Relaxed structures from a DFT study of an O vacancy near the interface of SiO2 on Si0.75Ge0.25(110) strained to Si

They can include metastable forms and reference structures, such as a clean host or a free molecule. Learned potentials proposed many of the starting structures, and made any amorphous part.

A periodic cell (Ge24H6O72Si128, charge +2), relaxed in r2SCAN:
230
Lattice="10.8886 0 0 0 11.5491 0 -0.1192 0.8476 31.2664" pbc="T T T"
Si 1.497 4.1 0.525
Si 1.488 0.326 0.591
Si 7.931 2.158 0.618
Si 7.966 6.082 0.612
Si 1.457 7.904 0.626
Si 2.862 6.035 0.657
Si 2.725 9.881 0.68
Si 6.617 0.221 0.84
Si 2.895 2.206 0.754
Si 6.681 4.14 0.82
Si 6.703 8.045 0.82
Si 8.071 9.944 0.783
Si 9.494 2.204 2.439
Si 0.022 4.117 2.442
Si 0.011 0.297 2.49
Si 9.494 6.03 2.45
Ge 0.021 7.948 2.556
Si 9.537 9.928 2.602
Si 4.027 6.055 2.695
Si 3.98 9.909 2.675
Si 5.343 0.244 2.777
Si 4.038 2.19 2.775
Ge 5.41 4.118 2.796
Ge 5.402 7.992 2.783
Si 8.168 2.185 4.445
Si 1.24 0.274 4.525
Si 1.285 4.165 4.473
Si 8.21 6.037 4.478
Si 6.783 0.292 4.606
Ge 2.622 2.191 4.642
Si 2.678 6.04 4.59
Si 1.298 7.947 4.596
Ge 2.656 9.889 4.63
Ge 8.195 9.896 4.588
Si 6.856 4.133 4.651
Si 6.824 7.951 4.663
Si -0.023 0.229 6.501
Ge 9.471 2.172 6.462
Ge -0.006 4.135 6.487
Si 4.083 6.045 6.497
Si 9.501 6.09 6.454
Si -0.012 7.966 6.546
Si 5.471 0.246 6.556
Ge 4.08 2.209 6.586
Si 5.481 4.135 6.552
Si 5.448 7.96 6.57
Si 4.085 9.9 6.561
Si 9.515 9.889 6.571
Ge 8.148 6.045 8.42
Ge 1.349 0.269 8.469
Si 6.801 0.264 8.486
Si 2.72 2.206 8.534
Si 8.149 2.174 8.461
Si 1.341 4.108 8.479
Si 6.786 4.101 8.489
Ge 2.733 6.037 8.469
Si 1.341 7.996 8.482
Si 6.761 8.006 8.525
Si 2.751 9.861 8.504
Si 8.167 9.884 8.501
Si 9.504 2.183 10.389
Si 0.012 4.069 10.42
Si 4.091 6.083 10.426
Ge 9.556 6.058 10.405
Si 0.039 8.002 10.447
Si 9.525 9.897 10.426
Si -0.01 11.803 10.449
Ge 5.43 11.796 10.45
Si 4.027 2.199 10.47
Ge 5.442 4.106 10.465
Si 5.454 7.971 10.484
Si 4.045 9.862 10.476
Si 8.156 2.177 12.319
Si 2.713 2.171 12.411
Si 1.344 4.096 12.365
Si 6.798 4.091 12.429
Ge 2.71 6.046 12.355
Ge 8.159 6.037 12.393
Si 1.332 8.013 12.426
Si 6.761 7.988 12.447
Si 2.738 9.882 12.44
Ge 8.185 9.883 12.403
Si 1.367 11.801 12.372
Si 6.789 11.831 12.411
Ge 9.544 2.214 14.243
Si 4.081 2.164 14.328
Si 0.04 4.137 14.318
Ge 4.125 6.056 14.337
Si 9.554 6.056 14.315
Si 5.451 11.807 14.345
Si 5.461 4.055 14.364
Si 0.004 7.963 14.376
Si 5.463 8.011 14.418
Si 4.057 9.908 14.417
Si 9.512 9.859 14.393
Ge 0.044 11.767 14.363
Si 1.465 4.09 16.199
Ge 8.139 6.032 16.221
Si 2.794 2.155 16.282
Ge 8.258 2.18 16.27
Si 6.782 4.081 16.304
Si 2.747 6.019 16.257
Si 8.129 9.886 16.29
Si 6.805 11.818 16.263
Ge 1.318 7.961 16.404
Si 6.741 8.006 16.408
Si 2.726 9.911 16.399
Si 1.365 11.839 16.357
Si 9.565 5.912 18.104
Si 4.132 2.171 18.226
Si 9.704 2.307 18.202
Si 0.261 4.169 18.176
Si 4.073 6.005 18.177
Si 9.439 9.93 18.227
Si 5.489 11.799 18.207
Si 5.457 4.101 18.272
Si 10.717 7.937 18.334
Si -0.016 11.777 18.297
Si 5.316 7.958 18.367
Si 4.026 9.988 18.397
O 8.557 2.723 19.306
O 8.55 5.482 19.33
H 3.214 2.13 19.403
O 3.115 6.066 19.504
O 6.481 11.748 19.512
O 1.167 4.3 19.564
O 8.534 10.078 19.597
O 0.881 11.534 19.647
O 6.354 4.096 19.668
O 6.072 7.686 19.817
O 3.182 10.308 19.782
Si 7.955 4.095 19.932
Si 2.068 5.319 20.477
Si 7.432 10.869 20.48
Si 0.396 7.865 20.623
Si 1.821 10.64 20.625
O 1.191 9.212 21.042
O 1.136 6.488 21.102
H 9.963 7.902 21.271
Si 6.048 8.231 21.341
O 6.604 9.75 21.298
O 8.394 4.054 21.452
O 8.087 11.909 21.519
O 2.889 4.526 21.612
O 4.558 8.283 21.99
O 1.959 11.485 21.978
O 6.897 7.245 22.316
O 3.124 2.102 22.604
Si 3.599 3.649 22.78
O 6.544 2.054 22.919
Si 8.633 4.624 22.927
Si 7.655 0.881 22.995
O 9.099 6.185 22.971
Si 2.058 1.027 23.174
Si 5.9 3.426 23.511
Si 8.032 7.295 23.491
O 0.666 1.767 23.58
O 9.841 3.784 23.568
O 7.158 4.475 23.615
Si 4.385 8.392 23.604
O 8.35 8.89 23.661
O 8.976 1.325 23.783
O 6.968 11.214 23.775
O 3.138 9.323 23.988
Si 10.169 2.325 24.188
O 3.007 4.1 24.247
O 4.094 6.905 24.202
O 5.759 8.984 24.24
Si 7.173 9.76 24.405
O 2.598 11.823 24.507
H 0.311 9.226 24.851
O 0.721 10.094 24.87
Si 2.319 10.3 24.993
O 5.364 3.29 25.066
O 7.794 6.847 25.05
Si 3.918 3.836 25.575
Si 3.604 6.728 25.743
O 10.136 2.513 25.808
O 1.998 6.97 25.847
O 7.537 9.967 25.967
O 10.279 7.144 26.099
O 9.044 4.871 26.324
O 4.019 5.274 26.323
Si 8.799 6.47 26.266
H 6.629 0.756 26.503
O 3.25 2.73 26.53
O 2.821 10.046 26.522
O 4.358 7.885 26.572
Si 9.456 3.434 26.948
Si 0.791 7.037 26.913
Si 6.726 10.934 27
O 5.265 10.32 27.223
Si 4.038 9.303 27.282
O 8.119 2.797 27.621
O 8.145 7.04 27.629
O 1.372 1.318 27.784
Si 2.64 2.3 27.945
O 0.871 5.767 27.887
O 0.979 8.311 27.88
O 10.456 3.595 28.219
O 7.455 10.913 28.449
O 9.857 12.047 28.533
O 2.157 3.632 28.745
O 9.656 9.443 28.719
O 3.728 1.5 28.847
Si 0.776 4.471 28.818
O 3.825 8.887 28.845
O 7.384 4.96 28.948
Si 0.53 12.133 28.942
Si 7.454 3.36 28.979
Si 7.425 6.56 28.979
Si 0.334 9.192 29.045
O 5.931 2.85 29.082
O 5.918 7.156 29.073
O 1.095 10.622 29.133
Si 8.916 10.839 29.075
Si 4.754 7.994 29.825
Si 4.797 2.072 29.906
O 8.309 2.91 30.303
O 8.312 7.005 30.284
O 0.648 1.338 30.382
O 0.527 4.878 30.373
O 0.465 8.515 30.515
O 3.785 6.976 30.645
O 8.855 10.945 30.691
O 5.505 0.908 30.785
H 3.566 10.757 30.82
O 4.01 3.062 30.923
O 5.496 9.001 30.857
H 5.574 5.028 30.983

A periodic cell (Ge24H6O72Si128), relaxed in r2SCAN:
230
Lattice="10.8886 0 0 0 11.5491 0 -0.1192 0.8476 31.2664" pbc="T T T"
Si 1.524 4.107 0.516
Si 1.497 0.341 0.606
Si 7.931 2.175 0.647
Si 7.963 6.107 0.634
Si 2.857 6.053 0.691
Si 1.461 7.919 0.658
Si 2.726 9.898 0.706
Si 6.614 0.235 0.837
Si 2.903 2.213 0.763
Si 6.685 4.154 0.834
Si 6.708 8.064 0.829
Si 8.07 9.968 0.782
Si 0.015 4.13 2.427
Si -0.001 0.313 2.49
Si 9.49 2.212 2.463
Si 9.492 6.037 2.463
Ge 0.01 7.966 2.572
Si 9.529 9.938 2.608
Si 4.029 6.067 2.718
Si 3.984 9.922 2.696
Si 5.346 0.262 2.777
Si 4.053 2.2 2.776
Ge 5.406 4.143 2.809
Ge 5.396 8.016 2.786
Si 1.233 0.281 4.531
Si 8.158 2.204 4.473
Si 1.28 4.169 4.472
Si 8.199 6.053 4.495
Si 6.782 0.299 4.614
Ge 2.61 2.21 4.63
Si 2.663 6.058 4.605
Si 1.293 7.955 4.612
Ge 2.639 9.912 4.637
Ge 8.182 9.914 4.597
Si 6.854 4.14 4.661
Si 6.821 7.956 4.667
Si 10.848 0.252 6.504
Ge 9.463 2.176 6.486
Ge -0.022 4.156 6.488
Si 4.074 6.048 6.508
Si 9.493 6.093 6.469
Si 5.452 0.264 6.558
Ge 4.067 2.214 6.584
Si 5.464 4.15 6.556
Si 5.429 7.977 6.568
Si 10.858 7.986 6.554
Si 4.076 9.905 6.564
Si 9.507 9.897 6.578
Ge 8.12 6.063 8.429
Ge 1.338 0.269 8.471
Si 6.785 0.269 8.49
Si 2.696 2.223 8.53
Si 8.122 2.192 8.476
Si 1.328 4.109 8.482
Si 6.768 4.104 8.496
Ge 2.711 6.052 8.479
Si 1.331 7.998 8.483
Si 6.744 8.007 8.525
Si 2.733 9.877 8.504
Si 8.141 9.901 8.499
Si 9.483 2.186 10.406
Si -0.016 4.084 10.42
Si 4.069 6.083 10.437
Ge 9.537 6.06 10.409
Si 0.011 8.018 10.441
Si 9.505 9.899 10.421
Si -0.039 11.817 10.442
Ge 5.401 11.814 10.448
Si 4.005 2.2 10.466
Ge 5.411 4.123 10.462
Si 5.424 7.984 10.481
Si 4.03 9.861 10.474
Si 8.128 2.188 12.339
Si 2.674 2.182 12.399
Si 1.313 4.096 12.369
Si 6.775 4.089 12.418
Ge 8.13 6.047 12.399
Ge 2.671 6.059 12.364
Si 1.302 8.015 12.419
Si 6.737 7.985 12.441
Si 2.705 9.894 12.427
Ge 8.154 9.894 12.398
Si 1.339 11.8 12.367
Si 6.768 11.83 12.408
Si 4.05 2.165 14.31
Ge 9.512 2.21 14.279
Si 0.003 4.143 14.323
Si 5.421 4.064 14.338
Ge 4.09 6.057 14.347
Si 9.524 6.051 14.327
Si 5.415 11.819 14.333
Si -0.039 7.972 14.368
Si 5.426 8.019 14.405
Si 4.029 9.908 14.401
Si 9.478 9.859 14.39
Ge 0.008 11.773 14.357
Si 1.437 4.089 16.2
Ge 8.093 6.026 16.234
Si 2.763 2.16 16.264
Ge 8.208 2.186 16.313
Si 6.736 4.075 16.274
Si 2.71 6.026 16.279
Si 8.08 9.899 16.286
Si 1.344 11.841 16.345
Si 6.755 11.818 16.266
Ge 1.284 7.96 16.384
Si 6.707 7.999 16.394
Si 2.696 9.908 16.383
Si 9.514 5.902 18.119
Si 4.092 2.16 18.213
Si 9.664 2.32 18.249
Si 5.418 4.088 18.227
Si 0.217 4.173 18.164
Si 4.032 5.984 18.203
Si 9.409 9.969 18.204
Si 5.433 11.781 18.209
Si 10.641 7.951 18.283
Si -0.029 11.801 18.282
Si 5.298 7.93 18.355
Si 3.997 9.946 18.374
H 3.171 2.15 19.389
O 8.577 5.475 19.413
O 8.621 2.742 19.457
O 6.414 11.723 19.529
O 6.346 4.079 19.594
O 1.113 4.298 19.574
O 3.121 6.009 19.578
O 8.556 10.167 19.608
O 0.867 11.555 19.646
O 6.11 7.663 19.785
O 3.12 10.213 19.758
Si 7.913 4.107 19.992
Si 1.971 5.344 20.482
Si 7.411 10.89 20.486
Si 0.266 7.878 20.558
Si 1.773 10.593 20.585
O 1.06 9.213 21.018
O 1.026 6.52 21.056
H 9.836 7.896 21.218
Si 6.114 8.188 21.311
O 6.661 9.708 21.296
O 7.988 11.959 21.55
O 8.101 4.129 21.564
O 2.687 4.615 21.749
O 4.623 8.249 21.965
O 1.99 11.378 21.969
O 6.962 7.194 22.287
O 2.8 2.146 22.578
Si 7.548 0.853 23.048
Si 2.942 3.677 23.009
Si 8.638 4.533 23.012
O 6.481 2.058 23.127
O 9.13 6.095 23.058
Si 1.95 0.899 23.167
O 9.92 3.62 23.381
Si 8.068 7.244 23.494
O 0.512 1.47 23.614
Si 4.433 8.362 23.569
O 8.396 8.842 23.645
O 6.896 11.114 23.748
O 8.856 1.251 23.9
O 4.376 3.773 23.934
O 7.386 4.295 24.01
O 3.228 9.341 23.963
O 4.027 6.895 24.148
Si 10.104 2.223 24.184
O 5.815 8.858 24.26
O 2.097 4.03 24.385
Si 7.206 9.689 24.397
Si 6.35 3.069 24.481
O 2.623 11.797 24.492
H 0.409 9.149 24.79
O 0.791 10.026 24.858
Si 2.384 10.269 24.987
O 7.777 6.855 25.064
Si 3.438 3.903 25.354
Si 3.509 6.767 25.675
O 10.111 2.546 25.779
O 1.927 7.114 25.771
O 7.604 9.938 25.945
O 10.24 7.219 26.113
O 3.771 5.245 26.169
Si 8.78 6.502 26.288
O 3.309 2.661 26.361
O 9.092 4.917 26.368
H 6.6 12.246 26.445
O 2.894 10.033 26.512
O 4.337 7.813 26.567
Si 0.764 7.097 26.894
Si 9.485 3.46 26.956
Si 6.772 10.894 26.975
O 5.351 10.199 27.222
Si 4.079 9.247 27.286
O 8.118 7.078 27.641
O 1.436 1.315 27.743
O 8.171 2.816 27.658
Si 2.716 2.294 27.83
O 0.909 5.776 27.787
O 0.989 8.323 27.905
O 10.538 3.591 28.185
O 7.509 10.957 28.413
O 9.913 12.08 28.532
O 2.254 3.67 28.557
O 3.824 1.53 28.73
Si 0.866 4.487 28.74
O 9.686 9.483 28.718
O 3.834 8.855 28.841
Si 0.591 12.16 28.928
Si 7.499 3.382 29.015
O 7.443 4.981 28.956
Si 7.437 6.579 29.008
O 5.971 2.896 29.11
O 5.916 7.138 29.097
Si 0.357 9.222 29.067
O 1.138 10.643 29.118
Si 8.955 10.884 29.078
Si 4.814 2.094 29.879
Si 4.761 7.988 29.855
O 8.349 2.931 30.334
O 0.659 4.891 30.294
O 8.325 7.035 30.299
O 0.729 1.379 30.352
O 0.471 8.555 30.533
O 3.788 6.985 30.674
O 8.864 10.984 30.686
O 5.503 0.93 30.767
O 5.508 9.021 30.849
H 3.556 10.758 30.835
O 3.956 3.053 30.859
H 5.582 5.034 30.992

A periodic cell (Ge24H6O72Si128, charge +1, net moment 1 μB), relaxed in r2SCAN:
230
Lattice="10.8886 0 0 0 11.5491 0 -0.1192 0.8476 31.2664" pbc="T T T"
Si 1.539 4.104 0.532
Si 1.522 0.339 0.606
Si 7.964 2.173 0.616
Si 7.99 6.087 0.642
Si 2.879 6.048 0.686
Si 1.482 7.917 0.661
Si 2.749 9.895 0.702
Si 6.661 0.228 0.837
Si 2.934 2.212 0.758
Si 6.707 4.142 0.83
Si 6.745 8.051 0.842
Si 8.109 9.953 0.8
Si 9.513 2.207 2.448
Si 0.037 4.123 2.439
Si 0.024 0.31 2.492
Si 9.517 6.029 2.468
Ge 0.034 7.956 2.577
Si 9.561 9.931 2.621
Si 4.044 6.059 2.718
Si 4.007 9.916 2.691
Si 5.37 0.257 2.767
Si 4.067 2.189 2.778
Ge 5.418 4.131 2.802
Ge 5.414 8.006 2.787
Si 1.249 0.274 4.535
Si 8.171 2.197 4.459
Si 1.297 4.161 4.479
Si 8.21 6.045 4.492
Si 6.796 0.292 4.611
Ge 2.625 2.201 4.634
Si 2.678 6.049 4.608
Si 1.312 7.947 4.615
Ge 2.655 9.906 4.631
Ge 8.195 9.907 4.599
Si 6.866 4.131 4.656
Si 6.834 7.949 4.67
Si 10.854 0.244 6.503
Ge 9.47 2.169 6.478
Ge -0.016 4.148 6.485
Si 4.084 6.04 6.513
Si 9.501 6.086 6.465
Si 5.46 0.256 6.552
Ge 4.078 2.205 6.587
Si 5.472 4.141 6.553
Si -0.023 7.978 6.55
Si 5.435 7.97 6.568
Si 4.084 9.898 6.561
Si 9.515 9.889 6.58
Ge 8.118 6.056 8.418
Ge 1.339 0.262 8.47
Si 6.787 0.261 8.486
Si 2.697 2.214 8.528
Si 8.121 2.185 8.466
Si 1.331 4.101 8.475
Si 6.769 4.096 8.495
Ge 2.714 6.043 8.484
Si 1.335 7.989 8.479
Si 6.743 7.999 8.526
Si 2.733 9.87 8.498
Si 8.14 9.892 8.495
Si 9.477 2.179 10.398
Si -0.024 4.077 10.402
Si 4.065 6.074 10.45
Ge 9.531 6.052 10.395
Si 0.006 8.007 10.43
Si 9.502 9.888 10.415
Ge 5.396 11.806 10.441
Si 10.84 11.811 10.436
Si 4 2.191 10.467
Ge 5.406 4.113 10.463
Si 5.417 7.977 10.481
Si 4.025 9.855 10.469
Si 8.119 2.18 12.331
Si 1.299 4.088 12.348
Si 2.658 2.173 12.396
Si 6.765 4.082 12.423
Ge 2.66 6.048 12.379
Ge 8.118 6.04 12.379
Si 1.291 8.004 12.409
Si 6.725 7.977 12.443
Si 2.685 9.887 12.413
Ge 8.145 9.882 12.387
Si 1.321 11.792 12.363
Si 6.763 11.821 12.4
Si 4.033 2.154 14.306
Ge 9.498 2.201 14.272
Si -0.014 4.138 14.293
Si 5.4 4.056 14.343
Si 9.504 6.049 14.307
Si 5.393 11.807 14.313
Ge 4.071 6.046 14.379
Si -0.046 7.961 14.356
Si 5.392 8.015 14.401
Si 9.458 9.84 14.383
Si 4.005 9.905 14.382
Ge -0.012 11.761 14.357
Si 1.44 4.082 16.145
Ge 8.026 6.046 16.181
Si 6.718 11.798 16.248
Si 2.758 2.15 16.269
Ge 8.151 2.165 16.281
Si 6.708 4.072 16.284
Si 2.716 6.01 16.346
Si 8.03 9.872 16.263
Si 1.331 11.834 16.344
Ge 1.301 7.952 16.36
Si 6.621 7.987 16.415
Si 2.693 9.909 16.376
Si 0.102 4.17 18
Si 9.471 5.942 18.017
Si 9.383 9.948 18.149
Si 4.093 2.153 18.225
Si 9.605 2.305 18.183
Si 10.646 7.96 18.224
Si 5.435 11.773 18.212
Si 5.438 4.073 18.273
Si 3.982 5.906 18.339
Si 10.81 11.802 18.252
Si 5.225 7.9 18.43
Si 3.982 9.949 18.379
O 8.572 5.521 19.347
H 3.17 2.14 19.403
O 8.654 2.767 19.462
O 0.894 4.305 19.463
O 6.435 11.743 19.532
O 6.381 4.078 19.647
O 8.505 10.067 19.551
O 3.109 5.715 19.75
O 0.787 11.573 19.652
O 3.088 10.273 19.755
O 6.09 7.716 19.851
Si 7.965 4.15 19.956
Si 7.442 10.877 20.443
Si 1.747 5.234 20.46
Si 0.228 7.909 20.504
Si 1.722 10.61 20.544
O 0.949 6.525 21.005
O 1.046 9.227 21.014
H 9.794 7.966 21.15
Si 6.094 8.271 21.36
O 6.67 9.783 21.355
O 8.164 11.921 21.45
O 8.281 4.237 21.528
O 2.027 4.291 21.779
O 1.931 11.45 21.94
O 4.601 8.355 22.005
O 6.926 7.299 22.384
O 3.227 2.052 22.738
Si 7.88 0.937 22.926
Si 8.791 4.765 22.941
O 6.783 2.117 22.967
Si 2.299 3.364 23.013
O 9.199 6.328 23
Si 2.182 0.871 23.152
O 10.129 3.967 23.397
O 9.329 1.419 23.51
O 0.997 2.193 23.466
Si 6.22 3.545 23.497
Si 8.088 7.391 23.526
Si 4.448 8.479 23.611
O 8.413 8.973 23.696
O 7.553 4.403 23.942
O 7.262 11.345 23.854
O 3.162 9.369 23.995
Si 10.301 2.534 24.096
O 4.183 6.989 24.213
O 5.792 9.178 24.215
O 2.723 4.117 24.343
Si 7.254 9.859 24.439
O 2.386 11.747 24.571
O 5.258 3.378 24.809
O 0.683 9.906 24.939
O 7.849 6.928 25.077
H 0.25 9.059 25.077
Si 2.262 10.179 25.066
Si 3.877 3.854 25.498
O 10.19 2.643 25.695
Si 3.664 6.783 25.738
O 2.06 7.054 25.845
O 7.551 9.996 26.018
O 10.34 7.233 26.103
O 4.028 5.284 26.231
O 9.152 4.959 26.329
Si 8.857 6.553 26.298
H 6.631 0.777 26.536
O 3.344 2.693 26.467
O 4.439 7.903 26.59
O 2.841 10.005 26.56
Si 9.519 3.506 26.934
Si 0.851 7.076 26.928
Si 6.744 10.964 27.057
Si 4.084 9.3 27.337
O 5.277 10.354 27.265
O 8.188 2.845 27.578
O 8.197 7.096 27.657
O 1.432 1.327 27.753
O 0.93 5.755 27.817
Si 2.717 2.293 27.907
O 1.03 8.314 27.926
O 10.554 3.588 28.168
O 7.5 10.959 28.481
O 9.91 12.076 28.53
O 2.252 3.658 28.647
O 9.703 9.481 28.697
O 3.807 1.5 28.797
Si 0.866 4.478 28.788
O 7.43 4.979 28.874
O 3.855 8.864 28.874
Si 0.588 12.159 28.939
O 5.979 2.859 29.04
Si 7.501 3.381 28.963
Si 7.465 6.577 29.001
O 5.951 7.159 29.076
Si 0.37 9.22 29.076
O 1.145 10.644 29.107
Si 8.97 10.872 29.1
Si 4.85 2.083 29.893
Si 4.797 7.984 29.872
O 8.35 2.939 30.281
O 0.621 4.886 30.327
O 8.352 6.989 30.3
O 0.726 1.376 30.358
O 0.475 8.559 30.539
O 3.825 6.97 30.675
O 8.92 10.954 30.706
O 5.561 0.922 30.757
H 3.578 10.754 30.83
O 4.023 3.06 30.88
O 5.548 9.015 30.856
H 5.626 5.036 30.967

A periodic cell (Ge24H6O72Si128, charge +1, net moment 1 μB), relaxed in r2SCAN:
230
Lattice="10.8886 0 0 0 11.5491 0 -0.1192 0.8476 31.2664" pbc="T T T"
Si 1.525 4.106 0.529
Si 1.5 0.338 0.603
Si 7.936 2.176 0.647
Si 7.97 6.103 0.64
Si 2.858 6.053 0.686
Si 1.458 7.919 0.657
Si 2.729 9.895 0.704
Si 6.621 0.237 0.847
Si 2.901 2.212 0.772
Si 6.689 4.153 0.837
Si 6.719 8.063 0.832
Si 8.075 9.97 0.79
Si 0.018 4.13 2.435
Si 0.003 0.31 2.488
Si 9.497 2.21 2.461
Si 9.498 6.036 2.468
Ge 0.016 7.963 2.576
Si 9.537 9.935 2.61
Si 4.03 6.066 2.715
Si 3.989 9.918 2.695
Si 5.348 0.259 2.781
Si 4.057 2.197 2.78
Ge 5.407 4.142 2.81
Ge 5.401 8.013 2.786
Si 1.241 0.277 4.53
Si 8.163 2.2 4.471
Si 1.287 4.167 4.478
Si 8.204 6.05 4.499
Si 6.788 0.295 4.616
Ge 2.616 2.207 4.635
Si 2.669 6.055 4.606
Si 1.3 7.952 4.615
Ge 2.646 9.909 4.638
Ge 8.188 9.91 4.598
Si 6.859 4.137 4.66
Si 6.827 7.953 4.668
Si 10.855 0.248 6.503
Ge 9.47 2.173 6.485
Ge -0.016 4.152 6.491
Si 4.082 6.044 6.509
Si 9.501 6.089 6.472
Si 5.46 0.26 6.56
Ge 4.076 2.21 6.587
Si 5.471 4.145 6.557
Si -0.024 7.982 6.556
Si 5.436 7.973 6.57
Si 4.084 9.9 6.565
Si 9.515 9.893 6.579
Ge 8.129 6.058 8.433
Ge 1.347 0.264 8.47
Si 6.794 0.264 8.491
Si 2.704 2.217 8.531
Si 8.131 2.187 8.476
Si 1.336 4.104 8.484
Si 6.779 4.099 8.495
Ge 2.719 6.047 8.479
Si 1.34 7.993 8.485
Si 6.754 8.002 8.526
Si 2.74 9.872 8.505
Si 8.149 9.896 8.5
Si 9.494 2.18 10.406
Si -0.007 4.078 10.423
Si 4.08 6.077 10.435
Ge 9.548 6.054 10.413
Si 0.021 8.011 10.443
Si 9.517 9.892 10.42
Si -0.029 11.811 10.442
Ge 5.41 11.808 10.448
Si 4.016 2.195 10.466
Ge 5.421 4.117 10.461
Si 5.434 7.978 10.481
Si 4.041 9.855 10.474
Si 8.138 2.181 12.338
Si 2.687 2.175 12.401
Si 1.326 4.089 12.372
Si 6.786 4.083 12.417
Ge 8.14 6.04 12.403
Ge 2.683 6.052 12.361
Si 1.315 8.007 12.421
Si 6.748 7.979 12.441
Si 2.718 9.886 12.429
Ge 8.164 9.887 12.395
Si 1.353 11.793 12.365
Si 6.78 11.823 12.406
Si 4.063 2.156 14.313
Ge 9.527 2.202 14.274
Si 0.015 4.136 14.326
Si 5.434 4.056 14.338
Ge 4.103 6.048 14.344
Si 9.536 6.044 14.333
Si 5.43 11.81 14.334
Si -0.027 7.963 14.369
Si 5.438 8.01 14.408
Si 4.043 9.901 14.404
Si 9.492 9.851 14.385
Ge 0.02 11.765 14.352
Si 1.447 4.081 16.205
Si 2.769 2.15 16.262
Ge 8.228 2.178 16.31
Si 6.759 4.067 16.271
Si 2.721 6.017 16.275
Ge 8.115 6.019 16.25
Si 8.099 9.886 16.283
Si 1.349 11.831 16.344
Si 6.777 11.809 16.263
Ge 1.298 7.951 16.386
Si 6.724 7.992 16.395
Si 2.702 9.902 16.383
Si 9.537 5.889 18.139
Si 4.104 2.157 18.204
Si 9.681 2.305 18.247
Si 5.437 4.079 18.212
Si 0.239 4.157 18.176
Si 4.061 5.979 18.183
Si 9.422 9.944 18.204
Si 5.444 11.779 18.192
Si 5.304 7.936 18.345
Si 10.672 7.935 18.301
Si -0.026 11.784 18.279
Si 4.004 9.952 18.37
H 3.199 2.145 19.396
O 8.606 5.461 19.449
O 8.638 2.724 19.468
O 6.418 11.724 19.528
O 6.356 4.069 19.597
O 1.146 4.285 19.595
O 3.174 5.994 19.583
O 8.549 10.125 19.606
O 0.862 11.54 19.653
O 6.09 7.668 19.8
O 3.145 10.237 19.771
Si 7.924 4.088 19.979
Si 2.017 5.338 20.47
Si 7.407 10.866 20.459
Si 0.319 7.864 20.574
Si 1.785 10.593 20.582
O 1.107 9.203 21.041
O 1.093 6.507 21.086
H 9.899 7.87 21.258
Si 6.071 8.207 21.312
O 6.643 9.719 21.311
O 8.001 11.939 21.53
O 8.084 4.084 21.571
O 2.77 4.588 21.742
O 4.577 8.284 21.966
O 1.97 11.407 21.969
O 6.892 7.212 22.321
O 2.859 2.12 22.681
Si 7.531 0.841 22.995
O 6.365 2.009 22.995
Si 2.979 3.663 22.997
Si 8.609 4.573 22.988
O 9.068 6.127 23.041
Si 1.908 0.889 23.186
O 9.879 3.701 23.453
Si 8.014 7.279 23.504
O 0.475 1.537 23.572
Si 4.388 8.389 23.566
O 8.345 8.873 23.661
O 6.87 11.157 23.759
O 8.768 1.377 23.864
O 7.264 4.327 23.938
O 4.507 3.711 24.006
O 3.16 9.333 23.98
Si 6.175 3.153 24.122
Si 10.07 2.268 24.188
O 4.03 6.905 24.154
O 5.758 8.913 24.262
O 2.217 4.099 24.376
Si 7.156 9.721 24.41
O 2.525 11.783 24.529
H 0.32 9.128 24.864
O 0.72 10 24.89
Si 2.311 10.244 25.018
O 7.756 6.854 25.069
Si 3.454 3.933 25.433
Si 3.534 6.803 25.692
O 10.097 2.532 25.786
O 1.946 7.083 25.802
O 7.553 9.976 25.952
O 10.246 7.195 26.083
O 3.86 5.274 26.181
O 9.067 4.901 26.329
Si 8.779 6.497 26.285
H 6.583 0.742 26.447
O 3.35 2.664 26.38
O 2.846 10.019 26.531
O 4.359 7.86 26.561
Si 0.754 7.083 26.904
Si 9.463 3.458 26.961
Si 6.739 10.939 26.991
O 5.298 10.282 27.221
Si 4.062 9.28 27.305
O 8.131 2.822 27.631
O 8.139 7.074 27.642
O 1.432 1.309 27.722
O 0.885 5.755 27.781
Si 2.709 2.278 27.855
O 0.956 8.312 27.907
O 10.51 3.589 28.188
O 7.494 10.996 28.412
O 2.237 3.671 28.528
O 9.906 12.092 28.521
O 3.818 1.517 28.739
O 9.663 9.497 28.708
Si 0.844 4.477 28.753
O 3.837 8.86 28.847
O 7.428 4.982 28.92
Si 0.586 12.156 28.921
Si 7.475 3.385 29.01
Si 7.438 6.58 29.009
O 5.945 2.899 29.081
O 5.919 7.149 29.075
Si 0.33 9.223 29.07
O 1.125 10.637 29.093
Si 8.943 10.902 29.08
Si 4.811 2.095 29.891
Si 4.769 7.988 29.861
O 0.747 1.381 30.334
O 8.329 2.929 30.317
O 0.654 4.876 30.3
O 8.328 7.021 30.296
O 0.451 8.563 30.534
O 3.793 6.98 30.666
O 8.86 11 30.683
O 5.516 0.939 30.767
O 3.943 3.06 30.849
O 5.522 9.02 30.844
H 3.555 10.757 30.829
H 5.596 5.031 30.983
